1. two-atom system of uncharged Sc and Ti in free space, lowest electronic state found, unrestricted calculation: scalar-relativistic LDA (remark: unlike r2SCAN's) net number of unpaired spins at a separation of 1.2 Å 1, net number of unpaired spins at a separation of 2 Å 1
2. cyclo[CH(SiCl₂)CHCHCHCH]* ⟶ (Cp)* + SiCl₂* on NbSi₂(101̄2) with Si termination: r2SCAN+rVV10//rev-vdW-DF2 (remark: the same calculation in rev-vdW-DF2 missed its lab check) activation barrier relative to the adsorbed reactant 0.80 eV
3. Rh on Ti's site in amorphous Ti47N33O20, mean over sites: r²SCAN (remark: a learned potential made the glass) net Bader charge of Rh 0.07 e, QTAIM atomic volume of Rh 15.7 Å^3, on-site magnetic moment of Rh 0.0 μ_B, NN distance around Rh 2.04 angstrom
4. clean Ru(0001) surface, RuO4 adsorbed on a full inhibitor layer of 1,2,4-triazole (bound by triazole → C2H3N3*; 3.8 per nm²), lateral cell area: 1.57 nm²: r2SCAN+rVV10 shortest O–Ru distance between the molecule and the surface (O in the molecule, Ru in the surface) 2.14 angstrom, Δz of the precursor's Ru from the undisturbed layer's top heavy atom, positive above it 0.8 angstrom, adsorbate net charge from Bader analysis -1.37 e